Computed values

Formula	Case	Theory	Remark	Result
Ru at the Σ3(111)[1-10] coherent twin boundary in fcc Cu	replacing Cu, 6.02 solute atoms per nm²	r²SCAN + Landauer transport	this method missed its lab check on pure metals' clean boundaries; the solute hardly binds there; the solute's site lies off the boundary plane; may not be converged	impurity-induced excess boundary resistance (resistance × area) 0.695 fΩ m²; resistance-area product 0.720 fΩ m²; mean probability of electron backscattering at the interface 44.5 %; Landauer conductance divided by cross-sectional area 0.6187 ×10¹⁵ S/m²
bcc-Mo Σ5 (001) twist grain boundary containing Mg	replacing Mo, 2.01 solute atoms per nm²	PBEsol + Landauer transport	the same calculation in r2SCAN missed its lab check on pure metals' clean boundaries; may not be converged	impurity-induced excess boundary resistance (resistance × area) 0.020 fΩ m²; resistance-area product 1.09 fΩ m²; mean probability of electron backscattering at the interface 58.1 %; Landauer conductance divided by cross-sectional area 0.5330 ×10¹⁵ S/m²
interstitial O at the asymmetric 77° grain boundary (9 -5 -4 -3)/(-3 8 -5 -7) in hcp Ru	site ranked 3 of 116 from the most stable by a learned potential, 1.09 solute atoms per nm²	LAK + Landauer transport	the same calculation in r2SCAN missed its lab check on pure metals' clean boundaries	impurity-induced excess boundary resistance (resistance × area) 0.057 fΩ m²; resistance-area product 0.770 fΩ m²; average electron reflection coefficient, incident from the (9 -5 -4 -3) grain 53.3 %; average electron reflection coefficient, incident from the (-3 8 -5 -7) grain 56.9 %; Landauer conductance divided by cross-sectional area 0.7157 ×10¹⁵ S/m²